Calculated properties

Calculations on the gas-phase reaction Ag(nacnac) → Ag + nacnac (nacnac: N,N'-dimethyl-2,4-pentanediiminato) with a collision-limit estimate on r²SCAN-D4//PBE0-D3(BJ) (remark: not checked against measurements) yield a log10 of the upper limit to the high-pressure-limit rate constant (s⁻¹) at 200 °C of -4.9, a log10 of the upper limit to the high-pressure-limit rate constant (s⁻¹) at 300 °C of -0.9 and a log10 of the upper limit to the high-pressure-limit rate constant (s⁻¹) at 400 °C of 1.8.

Calculations on the gas-phase reaction Se(NHtBu)2 → Se(NHtBu) + NHtBu with a collision-limit estimate on ωB97M(2)//PBE0-D3(BJ) (remark: not checked against measurements) yield a log10 of the upper limit to the high-pressure-limit rate constant (s⁻¹) at 200 °C of -2.6, a log10 of the upper limit to the high-pressure-limit rate constant (s⁻¹) at 300 °C of 1.5 and a log10 of the upper limit to the high-pressure-limit rate constant (s⁻¹) at 400 °C of 4.4.

Calculations on the gas-phase reaction P(iBu)Cl2 → PCl2 + iBu with a collision-limit estimate on CCSD(T)//PBE0-D3(BJ) (remark: not checked against measurements) yield a log10 of the upper limit to the high-pressure-limit rate constant (s⁻¹) at 200 °C of -11.9, a log10 of the upper limit to the high-pressure-limit rate constant (s⁻¹) at 300 °C of -6.3 and a log10 of the upper limit to the high-pressure-limit rate constant (s⁻¹) at 400 °C of -2.4.

Calculations on the gas-phase reaction AlMe2(NHMe) → AlMe2 + NHMe with a collision-limit estimate on CCSD(T)//PBE0-D3(BJ) (remark: not checked against measurements) yield a log10 of the upper limit to the high-pressure-limit rate constant (s⁻¹) at 200 °C of -28.5, a log10 of the upper limit to the high-pressure-limit rate constant (s⁻¹) at 300 °C of -20.3 and a log10 of the upper limit to the high-pressure-limit rate constant (s⁻¹) at 400 °C of -14.5.

With a collision-limit estimate on ωB97M-V//PBE0-D3(BJ), we obtain for the gas-phase reaction HfCl3(hmds) → HfCl3 + hmds (hmds: bis(trimethylsilyl)amido) (remark: not checked against measurements) a log10 of the upper limit to the high-pressure-limit rate constant (s⁻¹) at 200 °C of -32.1, a log10 of the upper limit to the high-pressure-limit rate constant (s⁻¹) at 300 °C of -22.9 and a log10 of the upper limit to the high-pressure-limit rate constant (s⁻¹) at 400 °C of -16.4.

Calculations on the gas-phase reaction Hf(OMe)4(OH2) → Hf(OMe)4 + H2O with a collision-limit estimate on PBE0-D3(BJ) (remark: not checked against measurements) yield a log10 of the upper limit to the high-pressure-limit rate constant (s⁻¹) at 200 °C of 12.5.

Calculations on the gas-phase reaction GeH2(CO) → GeH2 + CO with a collision-limit estimate on ωB97M(2)//PBE0-D3(BJ) (remark: not checked against measurements) yield a log10 of the upper limit to the high-pressure-limit rate constant (s⁻¹) at 200 °C of 9.2, a log10 of the upper limit to the high-pressure-limit rate constant (s⁻¹) at 300 °C of 10.5 and a log10 of the upper limit to the high-pressure-limit rate constant (s⁻¹) at 400 °C of 11.3.

With a collision-limit estimate on ωB97M(2)//PBE0-D3(BJ), we obtain for the gas-phase reaction SnH2(NHMe2) → SnH2 + HNMe2 (remark: not checked against measurements) a log10 of the upper limit to the high-pressure-limit rate constant (s⁻¹) at 200 °C of 5.8, a log10 of the upper limit to the high-pressure-limit rate constant (s⁻¹) at 300 °C of 7.8 and a log10 of the upper limit to the high-pressure-limit rate constant (s⁻¹) at 400 °C of 9.2.

With a collision-limit estimate on ωB97M(2)//PBE0-D3(BJ), we obtain for the gas-phase reaction CoCp(C2H4)(CO) → CoCp(CO) + C2H4 (remark: not checked against measurements; far from the other functionals) a log10 of the upper limit to the high-pressure-limit rate constant (s⁻¹) at 200 °C of -8.5, a log10 of the upper limit to the high-pressure-limit rate constant (s⁻¹) at 300 °C of -3.7 and a log10 of the upper limit to the high-pressure-limit rate constant (s⁻¹) at 400 °C of -0.3.

With a collision-limit estimate on ωB97M-V//PBE0-D3(BJ), we obtain for the gas-phase reaction ZrCl3Br → ZrCl3 + Br (remark: not checked against measurements) a log10 of the upper limit to the high-pressure-limit rate constant (s⁻¹) at 200 °C of -26.9, a log10 of the upper limit to the high-pressure-limit rate constant (s⁻¹) at 300 °C of -19.4 and a log10 of the upper limit to the high-pressure-limit rate constant (s⁻¹) at 400 °C of -14.0.

With a collision-limit estimate on PBE0-D3(BJ), we obtain for the gas-phase reaction [Ca(OtBu)2]2 → 2 Ca(OtBu)2 (remark: not checked against measurements) a log10 of the upper limit to the high-pressure-limit rate constant (s⁻¹) at 200 °C of -6.6, a log10 of the upper limit to the high-pressure-limit rate constant (s⁻¹) at 300 °C of -1.6 and a log10 of the upper limit to the high-pressure-limit rate constant (s⁻¹) at 400 °C of 1.9.

Calculations on the gas-phase reaction MnBr3 → MnBr2 + Br with a collision-limit estimate on CCSD(T)//PBE0-D3(BJ) (remark: not checked against measurements; a large T1 diagnostic) yield a log10 of the upper limit to the high-pressure-limit rate constant (s⁻¹) at 200 °C of 3.7, a log10 of the upper limit to the high-pressure-limit rate constant (s⁻¹) at 300 °C of 5.7 and a log10 of the upper limit to the high-pressure-limit rate constant (s⁻¹) at 400 °C of 7.1.

With a collision-limit estimate on CCSD(T)//PBE0-D3(BJ), we obtain for the gas-phase reaction FeCpI(CO)2 → FeI(CO)2 + Cp (remark: not checked against measurements; a ground state's spin is unsure; a large T1 diagnostic) a log10 of the upper limit to the high-pressure-limit rate constant (s⁻¹) at 200 °C of -19.1, a log10 of the upper limit to the high-pressure-limit rate constant (s⁻¹) at 300 °C of -11.9 and a log10 of the upper limit to the high-pressure-limit rate constant (s⁻¹) at 400 °C of -6.9.

Calculations on the gas-phase reaction AsMe2(iPr) → AsMe2 + iPr with a collision-limit estimate on r²SCAN-D4//PBE0-D3(BJ) (remark: not checked against measurements) yield a log10 of the upper limit to the high-pressure-limit rate constant (s⁻¹) at 200 °C of -4.5, a log10 of the upper limit to the high-pressure-limit rate constant (s⁻¹) at 300 °C of -0.3 and a log10 of the upper limit to the high-pressure-limit rate constant (s⁻¹) at 400 °C of 2.7.

With a collision-limit estimate on PBE0-D3(BJ), we obtain for the gas-phase reaction Cu(acac)(NCMe) → Cu(acac) + MeCN (NCMe: acetonitrile, acac: acetylacetonato) (remark: not checked against measurements) a log10 of the upper limit to the high-pressure-limit rate constant (s⁻¹) at 200 °C of 3.2, a log10 of the upper limit to the high-pressure-limit rate constant (s⁻¹) at 300 °C of 5.5 and a log10 of the upper limit to the high-pressure-limit rate constant (s⁻¹) at 400 °C of 7.1.

With a collision-limit estimate on ωB97M-V//PBE0-D3(BJ), we obtain for the gas-phase reaction GaMe(NH2)2 → GaMe(NH2) + NH2 (remark: not checked against measurements; a structure keeps a stray imaginary mode) a log10 of the upper limit to the high-pressure-limit rate constant (s⁻¹) at 200 °C of -24.0, a log10 of the upper limit to the high-pressure-limit rate constant (s⁻¹) at 300 °C of -16.7 and a log10 of the upper limit to the high-pressure-limit rate constant (s⁻¹) at 400 °C of -11.6.

Calculations on the gas-phase reaction [Ti(SH)4]2 → 2 Ti(SH)4 with a collision-limit estimate on r²SCAN-D4//PBE0-D3(BJ) (remark: not checked against measurements; at the collision or kT/h limit) yield a log10 of the upper limit to the high-pressure-limit rate constant (s⁻¹) at 200 °C of 13.0 and a log10 of the upper limit to the high-pressure-limit rate constant (s⁻¹) at 300 °C of 13.1.

Calculations on the gas-phase reaction Mo(tBu)F5 → MoF5 + tBu with a collision-limit estimate on ωB97M(2)//PBE0-D3(BJ) (remark: not checked against measurements) yield a log10 of the upper limit to the high-pressure-limit rate constant (s⁻¹) at 200 °C of 8.9, a log10 of the upper limit to the high-pressure-limit rate constant (s⁻¹) at 300 °C of 10.9 and a log10 of the upper limit to the high-pressure-limit rate constant (s⁻¹) at 400 °C of 12.3.

Calculations on the gas-phase reaction ReCl2 → ReCl + Cl with a collision-limit estimate on CCSD(T)//PBE0-D3(BJ) (remark: not checked against measurements; a ground state's spin is unsure) yield a log10 of the upper limit to the high-pressure-limit rate constant (s⁻¹) at 200 °C of -32.9, a log10 of the upper limit to the high-pressure-limit rate constant (s⁻¹) at 300 °C of -24.3 and a log10 of the upper limit to the high-pressure-limit rate constant (s⁻¹) at 400 °C of -18.2.

Calculations on the gas-phase reaction [V(OMe)4]2 → 2 V(OMe)4 with a collision-limit estimate on ωB97M-V//PBE0-D3(BJ) (remark: not checked against measurements; a ground state's spin is unsure) yield a log10 of the upper limit to the high-pressure-limit rate constant (s⁻¹) at 200 °C of 9.4, a log10 of the upper limit to the high-pressure-limit rate constant (s⁻¹) at 300 °C of 11.3 and a log10 of the upper limit to the high-pressure-limit rate constant (s⁻¹) at 400 °C of 12.5.

With a collision-limit estimate on CCSD(T)//PBE0-D3(BJ), we obtain for the gas-phase reaction Ti(nPr)(NMe2)3 → Ti(NMe2)3 + nPr (remark: not checked against measurements) a log10 of the upper limit to the high-pressure-limit rate constant (s⁻¹) at 200 °C of -9.8, a log10 of the upper limit to the high-pressure-limit rate constant (s⁻¹) at 300 °C of -4.6 and a log10 of the upper limit to the high-pressure-limit rate constant (s⁻¹) at 400 °C of -0.9.

With a collision-limit estimate on r²SCAN-D4//PBE0-D3(BJ), we obtain for the gas-phase reaction SiCl3(iPr-amd) → SiCl3 + iPr-amd (iPr-amd: N,N'-diisopropylacetamidinato) (remark: not checked against measurements) a log10 of the upper limit to the high-pressure-limit rate constant (s⁻¹) at 200 °C of -20.5, a log10 of the upper limit to the high-pressure-limit rate constant (s⁻¹) at 300 °C of -13.3 and a log10 of the upper limit to the high-pressure-limit rate constant (s⁻¹) at 400 °C of -8.2.

Calculations on the gas-phase reaction CH2I2 → CHI2 + H with a collision-limit estimate on PBE0-D3(BJ) (remark: not checked against measurements) yield a log10 of the upper limit to the high-pressure-limit rate constant (s⁻¹) at 200 °C of -25.6, a log10 of the upper limit to the high-pressure-limit rate constant (s⁻¹) at 300 °C of -18.1 and a log10 of the upper limit to the high-pressure-limit rate constant (s⁻¹) at 400 °C of -12.8.

Calculations on the gas-phase reaction PCl2(hmds) → PCl2 + hmds (hmds: bis(trimethylsilyl)amido) with a collision-limit estimate on ωB97M-V//PBE0-D3(BJ) (remark: not checked against measurements) yield a log10 of the upper limit to the high-pressure-limit rate constant (s⁻¹) at 200 °C of -18.9, a log10 of the upper limit to the high-pressure-limit rate constant (s⁻¹) at 300 °C of -11.9 and a log10 of the upper limit to the high-pressure-limit rate constant (s⁻¹) at 400 °C of -7.1.